{"compound": "orthorhombic Mg2TeS(210) surface", "space_group": "Pna21", "method": "r²SCAN+rVV10", "ionization potential (IP) [eV]": 6.24}
{"compound": "triclinic Hg2VO3", "space_group": "P-1", "method": "r2SCAN meta-GGA", "ΔEf [eV per atom]": -1.56}
{"compound": "tetragonal BaLa2CoS5", "space_group": "I4/mcm", "method": "r2SCAN meta-GGA", "phonon mean free path at 50% cumulative lattice thermal conductivity at 300 K (BTE, r2SCAN) [nm]": 18.7, "4-phonon to total scattering rate ratio for heat-carrying modes (phonon BTE, r2SCAN, 300 K) [%]": 8.0}
{"compound": "orthorhombic MoNiAl4", "space_group": "F222", "method": "r2SCAN meta-GGA", "ΔEf [eV per atom]": -0.37}
{"compound": "tetragonal WBO4", "space_group": "I41/amd", "system": "temperature: 300, grain: 20", "method": "Boltzmann equation in r²SCAN+U", "mean relative phonon linewidth at 300 K (BTE, r2SCAN+U) [%]": 0.60, "coherence fraction κC/κL at 300 K (r2SCAN+U, BTE) [%]": 1.00}
{"compound": "rhombohedral YBiO3", "space_group": "R3c", "method": "HSEsol", "ΔEf [eV per atom]": -2.44}
{"compound": "rhombohedral bismuth trisulfide", "space_group": "R-3m", "method": "HSE06+D3", "magnetization M [μ_B/atom]": 0.00}
{"compound": "monoclinic Tl4Ca3O9", "space_group": "C2/m", "method": "r²SCAN+rVV10", "ΔEf [eV per atom]": -1.77}